Calculated properties

crystal, system, functional, remark, ΣE(isolated products) − ΣE(isolated reactants) [eV], energy of the adsorbed products relative to the separated reactants [eV], desorption energy E_des of the volatile product [eV]
"Si0.5Ge0.5(100)-(2×1), with one H on each dimer atom", "etch step (*Ge)2(*SiH)GeH + F(g) → (*Ge)2(*SiH)Ge• + HF(g) (F• taking H), 1.22 nm² cell", HSE06-D3(BJ)//r2SCAN+rVV10 with a CCSD(T) cluster correction, not checked against measurements; one random arrangement of the alloy, -2.75, -2.90, 0.15